DFT results

Q: What does the Bethe-Salpeter equation (on r2SCAN's bands, from G0W0's gap) give for orthorhombic perovskite ScAlO3 (gap: G0W0)?
A: The computed photon energy of the first bright exciton (counted from G0W0's gap) is 7.02 eV.

Task: estimate the the Bethe-Salpeter equation (on r2SCAN's bands, from G0W0's gap) result for SrZrO3 in Pnma (gap: G0W0).
Answer: computed photon energy of the first bright exciton (counted from G0W0's gap) 5.52 eV